According to DD-r²SCAN, Mg on Ga's site next to O on P's site in zinc-blende GaP [F-43m] (in its lowest form at each charge) (remark: not checked against measurements) has a lowest principal value of the elastic dipole (positive if it expands the crystal) (charge -1, Fermi level at the valence band top) of -8.3 eV, a middle principal value of the elastic dipole (positive if it expands the crystal) (charge -1, Fermi level at the valence band top) of -7.5 eV and a highest principal value of the elastic dipole (positive if it expands the crystal) (charge -1, Fermi level at the valence band top) of 3.3 eV.